First-principles data

At the finite-field PBEsol level, those unreacted O-H bonds that were held in place (7 per cell) around the step O-AlMe(OiPr)* + H2O → O-Al(OH)(OiPr)* + CH4 (earlier: AlMe2(OiPr) monomer binds at O-H and loses Me as CH4) on a-InGaZnO₄ surface at a coverage of 6.9 OH/nm² (simulation cell of 1.2 nm²) (remark: not checked against measurements; one small patch, and a learned potential made the glass; each bond is taken as a local mode) shows a combined infrared band strength of their stretches prior to the step, for polarisation normal to the surface of 52 km/mol.
At the finite-field PBEsol level, those unreacted O-H bonds that were held in place (2 per cell) around the step Mg-O-H* + HfCl4 → Mg-O-HfCl3* + HCl (earlier: MgCp2 binds at O-H and loses Cp as CpH, then H2O replaces the grafted group's Cp with OH, releasing CpH) on (101) surface of α-cristobalite SiO₂ with 4.9 Q³ silanols/nm² (simulation cell of 1.6 nm²) (remark: not checked against measurements; other bonds also changed, which the equation doesn't show; the product may have lower forms; each bond is taken as a local mode) shows a combined infrared band strength of their stretches following the step, for polarisation normal to the surface of 14 km/mol.